DFT results

reaction H2* → 2 H* on Ru(0001) precovered with 2.9 tmm per nm², 1.02 nm² cell, tmm: trimethylenemethane; rev-vdW-DF2; TS bond distance of the cleaving H–H bond: 1.06 angstrom; magnitude of the imaginary frequency at the transition state in the rigid-slab approximation: 554 cm⁻¹; q_ads(TS), net Bader charge: -0.12 e; ΔE_ZPE‡ for the forward reaction: -0.06 eV
reaction of adsorbed H2 with adsorbed Br to give adsorbed HBr and adsorbed H on the (100) surface of TiN terminated by both N and Ti; rev-vdW-DF2 (remark: freeing the products takes more than this barrier; a reactant or product has no intact minimum); TS bond distance of the cleaving H–H bond: 3.90 angstrom; transition-state H–Br distance for the bond being formed: 1.44 angstrom; magnitude of the imaginary frequency at the transition state in the rigid-slab approximation: 189 cm⁻¹; q_ads(TS), net Bader charge: -0.50 e; ΔE_ZPE‡ for the forward reaction: -0.05 eV
reaction H2* → 2 H* on Sc/Si-terminated ScSi(010) (axes c < a < b); rev-vdW-DF2 (remark: the program warned about an electronic state); TS bond distance of the cleaving H–H bond: 1.36 angstrom; magnitude of the imaginary frequency at the transition state in the rigid-slab approximation: 952 cm⁻¹; q_ads(TS), net Bader charge: -0.79 e; ΔE_ZPE‡ for the forward reaction: -0.13 eV
the reaction H2* + Cl* → HCl* + H* on Si-terminated TiSi(210) (axes b < c < a); rev-vdW-DF2; TS bond distance of the cleaving H–H bond: 1.10 angstrom; transition-state H–Cl distance for the bond being formed: 1.50 angstrom; magnitude of the imaginary frequency at the transition state in the rigid-slab approximation: 185 cm⁻¹; q_ads(TS), net Bader charge: -0.61 e; ΔE_ZPE‡ for the forward reaction: -0.10 eV
reaction H2* → 2 H* on Mo/Si-terminated tetragonal MoSi2(110); rev-vdW-DF2; TS bond distance of the cleaving H–H bond: 1.38 angstrom; magnitude of the imaginary frequency at the transition state in the rigid-slab approximation: 779 cm⁻¹; q_ads(TS), net Bader charge: -0.43 e; ΔE_ZPE‡ for the forward reaction: -0.10 eV
the reaction H2* → 2 H* on Ir(111) precovered with 23.3 B per nm², 1.03 nm² cell; rev-vdW-DF2 (remark: the search may have missed a lower arrangement of the layer); TS bond distance of the cleaving H–H bond: 0.79 angstrom; magnitude of the imaginary frequency at the transition state in the rigid-slab approximation: 351 cm⁻¹; q_ads(TS), net Bader charge: 0.03 e; ΔE_ZPE‡ for the forward reaction: 0.05 eV
surface step H2* + Br* → HBr* + H* over Al-terminated Al3Ti(110); rev-vdW-DF2 (remark: DFT didn't follow the whole path); TS bond distance of the cleaving H–H bond: 1.39 angstrom; transition-state H–Br distance for the bond being formed: 1.54 angstrom; magnitude of the imaginary frequency at the transition state in the rigid-slab approximation: 276 cm⁻¹; q_ads(TS), net Bader charge: -0.81 e; ΔE_ZPE‡ for the forward reaction: -0.04 eV
reaction H2* → 2 H* on Al-terminated θ-CuAl2(001) precovered with 2.7 (Cp) per nm², surface cell area 1.83 nm²; rev-vdW-DF2; TS bond distance of the cleaving H–H bond: 1.19 angstrom; magnitude of the imaginary frequency at the transition state in the rigid-slab approximation: 1149 cm⁻¹; q_ads(TS), net Bader charge: -0.66 e; ΔE_ZPE‡ for the forward reaction: -0.05 eV
reaction H2* + Cl* → HCl* + H* on Rh(111) precovered with 6.0 I per nm², surface cell area 1.01 nm²; rev-vdW-DF2 (remark: DFT didn't follow the whole path); TS bond distance of the cleaving H–H bond: 0.76 angstrom; transition-state H–Cl distance for the bond being formed: 2.26 angstrom; magnitude of the imaginary frequency at the transition state in the rigid-slab approximation: 311 cm⁻¹; q_ads(TS), net Bader charge: -0.51 e; ΔE_ZPE‡ for the forward reaction: 0.00 eV
reaction H2* → 2 H* on Si-terminated ZrSi2(021) (axes c < a < b); rev-vdW-DF2; TS bond distance of the cleaving H–H bond: 1.20 angstrom; magnitude of the imaginary frequency at the transition state in the rigid-slab approximation: 1205 cm⁻¹; q_ads(TS), net Bader charge: -0.48 e; ΔE_ZPE‡ for the forward reaction: -0.12 eV
H2* → 2 H* on Br-precovered Mo(110) (6.2 Br/nm²), surface cell area 1.12 nm²; rev-vdW-DF2; TS bond distance of the cleaving H–H bond: 1.12 angstrom; magnitude of the imaginary frequency at the transition state in the rigid-slab approximation: 817 cm⁻¹; q_ads(TS), net Bader charge: -0.35 e; ΔE_ZPE‡ for the forward reaction: -0.08 eV
reaction H2* → 2 H* on Ni/Si-terminated NiSi(111) precovered with 2.6 Si per nm², surface cell area 1.16 nm²; rev-vdW-DF2; TS bond distance of the cleaving H–H bond: 1.00 angstrom; magnitude of the imaginary frequency at the transition state in the rigid-slab approximation: 853 cm⁻¹; q_ads(TS), net Bader charge: -0.37 e; ΔE_ZPE‡ for the forward reaction: -0.02 eV